ωB97M-V//r²SCAN+rVV10 predicts that the reaction N-H* + Ru(EtCp)(dmpd) → N-Ru(EtCp)* + Hdmpd (Ru(EtCp)(dmpd) = (2,4-dimethylpentadienyl)(ethylcyclopentadienyl)ruthenium) at a full inhibitor layer of acetic acid (bound by AcOH + NH2* → C2H3O2* + NH3; 4.3 per nm²), less one molecule per cell, on amorphous Si3N4 with 4.3 NH2 and 4.3 NH per nm² (1.16 nm² cell) (remark: not checked against measurements; from a constrained structure, not a true saddle; its edge-sharing tetrahedra may be unusually reactive; one patch of a glass that a learned potential made; the slab has a lower form) has a TS energy relative to separated reactants of 1.98 eV, a barrier height measured from the adsorbed state of 3.14 eV and a ΔETS = ETS(with inhibitor) − ETS(without inhibitor), best site on each surface of 1.49 eV.

optB88-vdW//r²SCAN+rVV10 gives the reaction [C4H9O3P]H* + HfCl4 → [C4H9O3P]HfCl3* + HCl at a full inhibitor layer of butylphosphonic acid (bound by BuPO3H2 → PC4H10O3* + ½ H2; 5.6 per nm²), less one molecule per cell, on bare TiN(100) (1.78 nm² cell) (remark: not checked against measurements; an unconfirmed saddle) a TS energy relative to separated reactants of 1.17 eV and a barrier height measured from the adsorbed state of 1.80 eV.

optB88-vdW//r²SCAN+rVV10 predicts that the reaction O-H* + HfCl4 → O-HfCl3* + HCl at a full inhibitor layer of acetylacetone (enol) (bound by Hacac + OH* → C5H7O2* + H2O; 3.0 per nm²), less one molecule per cell, on hydroxylated monoclinic ZrO₂ (1̄11) surface with a bridging OH density of 4.5 nm⁻² (in-plane cell area 1.33 nm²) (remark: not checked against measurements; a lower path may exist; the reference layer relaxed to a lower form; the top may be a constrained point on the way into the layer) has a TS energy relative to separated reactants of -1.33 eV and a ΔETS = ETS(with inhibitor) − ETS(without inhibitor), best site on each surface of 0.78 eV.

r²SCAN+rVV10 gives the reaction Hf(OtBu)4 → C16H35HfO4* + H* (by C-H scission; Hf(OtBu)4 = tetrakis(tert-butoxo)hafnium) at a full inhibitor layer of aniline (bound by aniline → C6H6N* + ½ H2; 1.9 per nm²) on clean ruthenium (0001) surface (in-plane cell area 1.57 nm²) (remark: not checked against measurements) a TS energy relative to separated reactants of -0.27 eV, a barrier height measured from the adsorbed state of 1.05 eV, a ΔETS = ETS(with inhibitor) − ETS(without inhibitor), best site on each surface of 2.05 eV and a ΔEr for forming the adsorbed products from the non-interacting reactants of -0.85 eV.

optB88-vdW//r²SCAN+rVV10 predicts that the reaction Hf(OtBu)4 → Hf(OtBu)3* + OtBu* (Hf(OtBu)4 = tetrakis(tert-butoxo)hafnium) at a full inhibitor layer of acetylacetone (enol) (bound by Hacac → C5H7O2* + ½ H2; 2.7 per nm²) on clean copper (111) surface (in-plane cell area 1.48 nm²) (remark: not checked against measurements; an unconfirmed saddle; the inhibitors move aside, over an unknown barrier) has a TS energy relative to separated reactants of 0.76 eV, a barrier height measured from the adsorbed state of 1.84 eV and a ΔETS = ETS(with inhibitor) − ETS(without inhibitor), best site on each surface of 1.52 eV.

rev-vdW-DF2//r²SCAN+rVV10 gives the etch step (*O)3SiF + Cl(g) → (*O)2SiClF + *O• (Cl• breaking the Si-O back bond, from the Si side) on α-cristobalite SiO₂(101) slab terminated with F at an areal density of 4.9 nm⁻² (A_cell = 1.63 nm²) (remark: r2SCAN+rVV10 missed its lab check on barriers; a lower path may exist; semilocal DFT tends to lower or remove radicals' barriers; without the halogen atom's spin-orbit coupling) a barrier height relative to the separated reactants of 0.98 eV.

ωB97M-V//r²SCAN+rVV10 predicts that the reaction O-H* + Hf(NEtMe)4 → O-Hf(NEtMe)3* + HNEtMe (Hf(NEtMe)4 = tetrakis(ethylmethylamido)hafnium) at a full inhibitor layer of acetylacetone (enol) (bound by Hacac + OH* → C5H7O2* + H2O; 3.3 per nm²) on amorphous HfO₂ with 6.7 OH/nm² (in-plane cell area 1.19 nm²) (remark: not checked against measurements; a surface atom is drawn up, over an unknown barrier; an unconfirmed saddle; one patch of a glass that a learned potential made) has a TS energy relative to separated reactants of 1.07 eV and a ΔETS = ETS(with inhibitor) − ETS(without inhibitor), best site on each surface of 3.32 eV.

r²SCAN+rVV10 predicts that the reaction SiH2(NEt2)2 → C8H21N2Si* + H* (by C-H scission; SiH2(NEt2)2 = bis(diethylamino)silane) at a full inhibitor layer of butanethiol (bound by BuSH → C4H9S* + ½ H2; 5.9 per nm²), less one molecule per cell, on bare Mo(110) (1.54 nm² cell) (remark: not checked against measurements; an unconfirmed saddle) has a TS energy relative to separated reactants of 1.06 eV, a barrier height measured from the adsorbed state of 1.54 eV and a ΔETS = ETS(with inhibitor) − ETS(without inhibitor), best site on each surface of 4.02 eV.

r²SCAN on r²SCAN+rVV10 geometries gives the reaction Si-N + HF → Si-F + H-N of one molecule with one Si-N bond in a-SiN:H with 20 at.% H (Si₄₄N₆₂H₂₆ model) (3-bond average, typical sites) (remark: barely checked against measurements; the glass is a bond-switching model; probably about 0.2 eV too low, to judge by coupled cluster on molecules; many such bonds gave no path; at some sites the attacked bond doesn't fully break; at some sites a higher saddle may lie on the way) a transition-state energy relative to the gas-phase molecule and pristine glass of 0.90 eV and an Ea (from the molecule's lowest state next to the bond) of 1.00 eV.

HSE06-D3(BJ)//r²SCAN+rVV10 gives the reaction C2H3O2* + H2O → AcOH + OH* at a full inhibitor layer of acetic acid (bound by AcOH + OH* → C2H3O2* + H2O; 4.1 per nm²) on amorphous TiO2 with 4.1 OH per nm² (1.46 nm² cell) (remark: r2SCAN+rVV10 missed its lab check on layers' densities and losses; one patch of a glass that a learned potential made) a TS energy relative to separated reactants of -0.64 eV, a ΔEr for forming the adsorbed products from the non-interacting reactants of -0.70 eV, a reaction energy between isolated reactants and isolated products of 0.54 eV and a by-product desorption energy of 1.24 eV.

HSE06-D3(BJ)//r²SCAN+rVV10 gives the reaction MoO2Cl2 → MoO2Cl* + Cl* (opening one of the surface's Si-Si bonds) on Si(100)-(2×1) with H-Si-Si-H surface dimers (one H per dimer atom) (in-plane cell area 1.18 nm²) (remark: r2SCAN+rVV10 missed its lab check on barriers; a lower path may exist; a spin crossing wasn't calculated; other bonds change too) a TS energy relative to separated reactants of 0.52 eV and a largest barrier from a minimum on the path itself of 1.94 eV.

PBE0-D3(BJ) on r²SCAN+rVV10 geometries predicts that the reaction P-O + HCl → P-Cl + H-O of one molecule with one P-O bond in phosphosilicate glass (P/Si molar ratio 0.125, simulated as Si₃₂P₄O₇₄) (3-bond average, typical sites) (remark: barely checked against measurements; the glass is a bond-switching model; probably about 0.2 eV too low, to judge by coupled cluster on molecules; at some sites a higher saddle may lie on the way) has a transition-state energy relative to the gas-phase molecule and pristine glass of 2.27 eV and an Ea (from the molecule's lowest state next to the bond) of 2.71 eV.

r²SCAN+rVV10 predicts that the reaction O-H* + MoO2Cl2 → O-MoO2Cl* + HCl at a full inhibitor layer of trichloro(propyl)silane (bound by Si(nPr)Cl3 + H* → SiC3H7Cl2* + HCl; 2.7 per nm²) on amorphous Al₂O₃ with 7.2 OH/nm² (in-plane cell area 1.11 nm²) (remark: not checked against measurements; from a constrained structure, not a true saddle; one patch of a glass that a learned potential made; the slab has a lower form) has a TS energy relative to separated reactants of 0.26 eV and a barrier height measured from the adsorbed state of 0.99 eV.

HSE06-D3(BJ)//r²SCAN+rVV10 gives the reaction [C6H6N]* + MoO2Cl2 → Cl* + [C6H6N]MoO2Cl at a full inhibitor layer of aniline (bound by aniline + OH* → C6H6N* + H2O; 2.7 per nm²) on amorphous MoO₃ with 4.1 OH/nm² (model of the native oxide on Mo) (in-plane cell area 1.46 nm²) (remark: not checked against measurements; an unconfirmed saddle; its electronic state is in doubt; one patch of a glass that a learned potential made) a TS energy relative to separated reactants of 0.34 eV and a barrier height measured from the adsorbed state of 1.20 eV.

optB88-vdW//r²SCAN+rVV10 gives the reaction Ru(EtCp)2 → Ru(EtCp)* + EtCp* (Ru(EtCp)2 = bis(ethylcyclopentadienyl)ruthenium) at a full inhibitor layer of bis(dimethylamino)dimethylsilane (bound by SiMe2(NMe2)2 → SiC4H12N* + C2H6N*; 1.3 per nm²) on clean tungsten (110) surface (in-plane cell area 1.48 nm²) (remark: not checked against measurements; from a constrained structure, not a true saddle; the inhibitors move aside, over an unknown barrier) a TS energy relative to separated reactants of 1.86 eV, a barrier height measured from the adsorbed state of 2.76 eV and a ΔETS = ETS(with inhibitor) − ETS(without inhibitor), best site on each surface of 4.62 eV.

rev-vdW-DF2//r²SCAN+rVV10 predicts that the reaction Ru(tmm)(CO)3 → C7H5O3Ru* + H* (by C-H scission; Ru(tmm)(CO)3 = tricarbonyl(trimethylenemethane)ruthenium) at a full inhibitor layer of acetylacetone (enol) (bound by Hacac → C5H7O2* + ½ H2; 2.7 per nm²), less one molecule per cell, on clean cobalt (0001) surface (in-plane cell area 1.47 nm²) (remark: not checked against measurements; an unconfirmed saddle; the inhibitors move aside, over an unknown barrier) has a TS energy relative to separated reactants of -1.34 eV, a barrier height measured from the adsorbed state of 0.75 eV and a ΔETS = ETS(with inhibitor) − ETS(without inhibitor), best site on each surface of 0.84 eV.